First-principles data

Calculations on Si3H8 adsorbed on amorphous HfO2 with 6.7×10¹⁴ OH/cm² (simulation cell cross-section 1.19 nm²) with transition-state theory on ωB97M-V//r2SCAN+rVV10 (remark: not checked against measurements; one patch of a glass that a learned potential made) yield a Arrhenius activation energy of molecular desorption (250 °C) of 0.77 eV, a log10 of the rate constant of molecular desorption in s⁻¹ (150 °C) of 7.8, a log10 of the rate constant of molecular desorption in s⁻¹ (250 °C) of 9.6, a log10 of the rate constant of molecular desorption in s⁻¹ (350 °C) of 10.8 and a log10 of the rate constant of molecular desorption in s⁻¹ (450 °C) of 11.6.
Calculations on the reaction O-H* + MoO2(acac)2 → O-MoO2(acac)* + Hacac (MoO2(acac)2 = bis(acetylacetonato)dioxomolybdenum) on O-terminated TiN(111) with 1 ML O on the sites of the next N layer and H on 1/3 of the O atoms (1.62 nm² slab cell, gas phase at 10 Pa) with transition-state theory on rev-vdW-DF2//r2SCAN+rVV10 (remark: not checked against measurements; a structure isn't fully relaxed; other bonds change too) yield a Arrhenius activation energy of desorption of the gaseous product (250 °C) of 0.89 eV and a log10 of the rate constant of desorption of the gaseous product in s⁻¹ (250 °C) of 11.1.